Calculated properties

* Y3GaO6 (Cmc21): HSE06 with spin-orbit coupling where it matters, at 300 K conduction-band DOS effective mass from HSE06 0.47 m₀
* PrTi6As7O24 (P1): HSE06 with spin-orbit coupling where it matters, at 300 K (remark: without spin-orbit coupling) conduction-band DOS effective mass from HSE06 3.09 m₀
* perovskite NdLuO3: HSE06 with spin-orbit coupling where it matters, at 300 K (remark: without spin-orbit coupling) conduction-band DOS effective mass from HSE06 0.49 m₀
* brownmillerite Sr2In2O5 (Ima2): HSE06 with spin-orbit coupling where it matters, at 300 K conduction-band DOS effective mass from HSE06 0.33 m₀
* TiO(SO4) (Pnma): HSE06 with spin-orbit coupling where it matters, at 300 K conduction-band DOS effective mass from HSE06 4.71 m₀
* Ga7AlO12 (P-1): HSE06 with spin-orbit coupling where it matters, at 300 K conduction-band DOS effective mass from HSE06 0.29 m₀
* wurtzite GaN (P63mc): HSE06 with spin-orbit coupling where it matters, at 300 K conduction-band DOS effective mass from HSE06 0.21 m₀
* Ga2Si2O7 (P21/c): HSE06 with spin-orbit coupling where it matters, at 300 K conduction-band DOS effective mass from HSE06 0.40 m₀
* La3YO6 (Ia-3): HSE06 with spin-orbit coupling where it matters, at 300 K conduction-band DOS effective mass from HSE06 0.61 m₀
* pyrochlore Ca2Sb2O7: HSE06 with spin-orbit coupling where it matters, at 300 K conduction-band DOS effective mass from HSE06 0.30 m₀
* Sr3PdSb2 (Pnma), carriers: electrons: HSE06 with spin-orbit coupling where it matters, at 300 K conduction-band DOS effective mass from HSE06 1.09 m₀
* AlTaO4 (C2/m): HSE06 with spin-orbit coupling where it matters, at 300 K conduction-band DOS effective mass from HSE06 2.49 m₀